Simulation summary

Mo(110) (clean surface), reaction AlCl3 → AlCl* + Cl* + Cl* at a full inhibitor layer of aniline (bound by aniline → C6H6N* + ½ H2; 2.6 per nm²), less one molecule per cell,, simulation cell cross-section 1.54 nm² by r2SCAN+rVV10 → reacting Al-Cl distance at the transition state (shorter of two) 2.30 Å, reacting Al-Cl distance at the transition state (longer of two) 2.36 Å, reacting Al-Mo distance at the transition state 3.26 Å, reacting Cl-Mo distance at the transition state 2.72 Å
bare W(110), reaction AlCl3 → AlCl2* + Cl* at a full inhibitor layer of butanethiol (bound by BuSH → C4H9S* + ½ H2; 6.1 per nm²), 1.48 nm² cell by r2SCAN+rVV10 (remark: the inhibitors move aside, over an unknown barrier) → reacting Al-Cl distance at the transition state 2.54 Å, reacting Al-W distance at the transition state 2.69 Å, reacting Cl-W distance at the transition state 2.56 Å